Task: estimate the DFT-r2SCAN result for Zr$_6$CON$_2$ (#146).
Answer: unscreened plasma energy of free electrons 2.73 eV, least unscreened plasma energy over polarisations 2.50 eV, lowest plasmon 16.64 eV, sunlight absorbed by an opaque piece 49 %, daylight through a 10 nm film 37 % and width of hyperbolic range 0.00 eV

Task: estimate the DFT-r2SCAN result for Zr₃Ir₂PdZnGa₂ (Amm2).
Answer: unscreened plasma energy of free electrons 3.39 eV, least unscreened plasma energy over polarisations 2.18 eV, lowest plasmon 15.84 eV, sunlight absorbed by an opaque piece 45 %, daylight through a 10 nm film 18 % and width of hyperbolic range 0.00 eV